Calculated properties

r2SCAN meta-GGA predicts that Fe12B4As3 (#131) has a bulk modulus B of 146 GPa.

HSE06 hybrid DFT gives NbCu3Po4 (#215) a calculated direct band gap of 1.75 eV and a calculated band gap in the presence of spin-orbit coupling of 0.86 eV.

r2SCAN+rVV10 gives the (001) CsGaRhRuO6 surface (#20) an ionisation energy of 2.90 eV.

r2SCAN meta-GGA gives Hf2ZrO6 (#162) a ρ of 8.06 g/cm3, a decomposition energy (negative if stable) of 146 meV/atom and a cohesion energy of 7.58 eV per atom.

r2SCAN meta-GGA gives the (101) surface of HfTaBC (Cmcm) a work function φ of 3.92 eV.

r2SCAN meta-GGA predicts that LiY2CuSe4 (P2/m) has a cell volume per atom of 23.2 Å³ per atom.

HSE06 hybrid DFT predicts that Nd6O7Se2 (#164) (remark: 4f levels left out) has a calculated direct band gap of 3.50 eV.

HSEsol gives Mg8Zn8Sn7Ge9AsN31 (#1) a net spin moment of 0.00 μB per atom.

r2SCAN meta-GGA gives Pt14IrMoS16 (#8) a bulk modulus B of 155 GPa.

r2SCAN meta-GGA predicts that Sr4La3Ge13 (#63) has a bulk modulus B of 55 GPa.

PBE0 gives Sr23BeZr4O32 (Cm) a calculated energy band gap of 5.94 eV.

r2SCAN+U predicts that Y3Fe3Sc2O12 garnet has a bulk modulus B of 159 GPa.

r2SCAN meta-GGA predicts that the (10-10) KIrS2 surface (#164) has a γ_surf of 0.64 J/m2.

r2SCAN meta-GGA predicts that Ac3GeS2 (C2/c) has a heat of formation of -1.91 eV per atom.

r2SCAN meta-GGA predicts that Ba3PdGe2 (#63) has a rigidity modulus of 12 GPa and a modulus of elasticity in tension of 33 GPa.

r2SCAN+U gives K4Ti3Cl10 (#14) a ρ of 2.33 g/cm3 and a decomposition energy (negative if stable) of 12 meV/atom.

r2SCAN meta-GGA predicts that Ag3CrF6 (#167) (remark: the magnetic order is undecided) has a net spin moment of 0.30 μB per atom.

a hydrogen-like model (on r2SCAN's band mass) predicts that a hafnium-for-tantalum substitution in Ag3TaTe3Se (#160) (remark: a hydrogen-like estimate) has an acceptor level above the VBM of 0.16 eV and a depth of the deepest CTL from the closest band edge of 0.16 eV.

HSE06 hybrid DFT predicts that Bi12IrTa2ReO28 (#1) has a net spin moment of 0.00 μB per atom.

r2SCAN meta-GGA predicts that Pb3O4 (#114) has a bulk modulus B of 34 GPa.

GGA-PBEsol predicts that the (211) W3CoGa2C surface (#227) (no spin) has a γ_surf of 2.47 J/m2.

r2SCAN meta-GGA gives Hg2InGa2AlS8 (#5) a rigidity modulus of 20 GPa and a modulus of elasticity in tension of 51 GPa.

HSE06 hybrid DFT gives Ga7AlO12 (#2) a calculated energy band gap of 4.38 eV.

band alignment (HSE06, as a correction to r2SCAN+rVV10) gives the (0001) W5Mo4S30 surface (#143) (against: water) a band-edge margin for hydrogen production at pH 7 with the HSE06 hybrid functional of 0.21 eV, an E(O₂/H₂O) − EV (HSE06, pH 7) of 0.83 eV and a HSE06 limiting driving force for water splitting at pH 7 on the most stable surface of 0.21 eV.